Q: What does PBEsol give for ZrTaC₂ [P3m1]?
A: The density of states within about 0.4 eV of the Fermi level is 0.267 states/eV per atom.

Task: estimate the BEEF-vdW result for a neutral B interstitial in UBC [Cmcm] (24-atom cell).
Answer: density of states within about 0.4 eV of the Fermi level 1.243 states/eV per atom

Q: What does TM give for a Te_{P} center in BaIr₈P₄ [P1̄] (1 in 8)?
A: The density of states within about 0.4 eV of the Fermi level is 0.444 states/eV per atom.

Task: estimate the v2-sregTM result for Sr₂Pd₃InGe₄ [P4̄m2].
Answer: density of states within about 0.4 eV of the Fermi level 0.426 states/eV per atom

Q: What does N12 give for a V_{Au}⁰ center (site 3 of 3) in Sr₂MgAu₄Ge₃ [P4̄m2] (30-atom cell)?
A: The density of states within about 0.4 eV of the Fermi level is 0.440 states/eV per atom.

Q: What does PBEsol give for Al₂AsSb [R3̄m]?
A: The density of states within about 0.4 eV of the Fermi level is 0.359 states/eV per atom.

Task: estimate the r2SCAN-L result for a neutral S-on-C antisite (next to 6 Zr) in HfZrCS [P-3m1] (32-atom cell).
Answer: density of states within about 0.4 eV of the Fermi level 0.279 states/eV per atom

Q: What does r2SCAN give for Mn substituting for Pt in Pt2In3 [P-3m1] (1 in 12)?
A: The density of states within about 0.4 eV of the Fermi level is 0.268 states/eV per atom, the spin polarisation near the Fermi level is -10.05 %, the net spin moment of the cell is 3.731 μB and the largest spin moment on one atom is 3.990 μB.

Q: What does r2SCAN+SOC give for Zr₆PtPd [Pm3̄]?
A: The density of states within about 0.4 eV of the Fermi level is 1.057 states/eV per atom.

Task: estimate the AM05 result for a V_{In}⁰ center (site 5 of 7) in In₇N₂P₂Sb₃ [R3m] (42-atom cell).
Answer: density of states within about 0.4 eV of the Fermi level 0.248 states/eV per atom

Q: What does HSE06 give for a Pb_{Bi} center in Zr₆CuBi₂ [P6̄2m] (25% Pb)?
A: The density of states within about 0.4 eV of the Fermi level is 0.609 states/eV per atom.

Q: What does vdW-DF-cx give for a Cu_{Pt} center in a sheet of PtPdTe₃S (1 in 4)?
A: The density of states within about 0.4 eV of the Fermi level is 0.446 states/eV per atom.

Task: estimate the OFR2 result for TaMo₂CrN₂ [P4mm].
Answer: density of states within about 0.4 eV of the Fermi level 0.408 states/eV per atom, spin polarisation near the Fermi level 15.95 % and largest spin moment on one atom 2.344 μB

Q: What does r2SCAN give for UOSe (uranium oxyselenide) [P4/nmm] (remark: doubtful: the run may have ended in a false, metastable or unconverged electronic or spin state)?
A: The density of states within about 0.4 eV of the Fermi level is 1.675 states/eV per atom and the spin polarisation near the Fermi level is 99.24 %.

Task: estimate the r2SCAN result for Pt₂Pd₈Sn [C2/m].
Answer: density of states within about 0.4 eV of the Fermi level 1.107 states/eV per atom

Q: What does r2SCAN give for a Pd_{Ni} center in L12 Ni₃Fe (1 in 24)?
A: The density of states within about 0.4 eV of the Fermi level is 0.610 states/eV per atom, the spin polarisation near the Fermi level is -57.33 %, the net spin moment of the cell is 42.05 μB and the largest spin moment on one atom is 3.241 μB.

Task: estimate the HSE06 result for a neutral V vacancy (site 3 of 5) in V12Al3Ge [Pmmm] (32-atom cell).
Answer: density of states within about 0.4 eV of the Fermi level 0.876 states/eV per atom

Q: What does r2SCAN+SOC give for a Cd_{Sn} center in CaZnSn [F4̄3m] (1 in 8)?
A: The density of states within about 0.4 eV of the Fermi level is 0.220 states/eV per atom.

Q: What does HSE06 give for a V_{Zn}⁰ center (5-fold site) in Sr₂Pd₄Zn₃In [P4̄m2] (30-atom cell)?
A: The density of states within about 0.4 eV of the Fermi level is 0.320 states/eV per atom.

Task: estimate the r2SCAN result for a Cd_{Mn} center in YMnCo₄ [F4̄3m] (1 in 4).
Answer: density of states within about 0.4 eV of the Fermi level 0.844 states/eV per atom, spin polarisation near the Fermi level -58.91 %, net spin moment of the cell 36.27 μB and largest spin moment on one atom 3.986 μB

Task: estimate the HSE06 result for a Bi_{Nb} center (site 2 of 2) in Ca₂Nb₃O₈ [C2/m] (1 in 6) (remark: doubtful: the average over energy may be far from the value at the Fermi level itself, and can even change the other way).
Answer: density of states within about 0.4 eV of the Fermi level 0.076 states/eV per atom

Q: What does LDA give for an In_{Bi}⁰ center in InAuCuBi [P3m1] (36-atom cell)?
A: The density of states within about 0.4 eV of the Fermi level is 0.375 states/eV per atom.

Task: estimate the PBEsol+D3(BJ) result for Sr₂MgCu₃As₄ [C222].
Answer: density of states within about 0.4 eV of the Fermi level 0.171 states/eV per atom

Q: What does EV93 give for a Ti_{Hf} center in ScHf₂Co₄Si₄ [C2/m] (1 in 6)?
A: The density of states within about 0.4 eV of the Fermi level is 0.638 states/eV per atom.